Computed values

| Compound | Space group | Case | Theory | Approx. Ni share of PDOS(EF) [%] | Approx. Al share of PDOS(EF) [%] | Approx. Ir share of PDOS(EF) [%] |
|---|---|---|---|---|---|---|
| NiAl | Pm-3m | randomly placed Ir atoms on Ni sites, 2.8 per 100 lattice sites, or 6% of the Ni sites | r2SCAN on PBEsol geometries | 86 | 8 | 6 |